monoclinic Eu3Ga2As4 [C2/c], 151Eu Mössbauer spectrum / r²SCAN+rVV10 / mean isomer shift δ with respect to EuF3 -10.4 mm/s
D019 TiAl3 / r2SCAN meta-GGA / modulus of rigidity 76.3 GPa / Young's modulus 187 GPa / lateral contraction ratio ν 0.23 / D_calc 3.43 g/cm3 / bulk modulus −V(∂P/∂V) 113 GPa / elastic anisotropy (universal index) 0.03 [expt.: TiAl3 (D0_22, I4/mmm): density 3.369 g/cm³; TiAl3 (I4/mmm): Poisson's ratio 0.18; TiAl3 (tI8, I4/mmm): shear modulus 93 GPa (polycrystal, average of single-crystal constants), bulk modulus 105.6 GPa (polycrystal, average of single-crystal constants); TiAl3 (I4/mmm): Young's modulus 215 GPa]
triclinic LiGdW2O8 [P-1] / r2SCAN meta-GGA / number of electrons in occupied 2p states per O atom 4.8 / occupied O 2p band center relative to the valence band maximum -2.13 eV
triclinic HgGeS3 [P-1] / r²SCAN+rVV10 / V/N 23.8 Å3/atom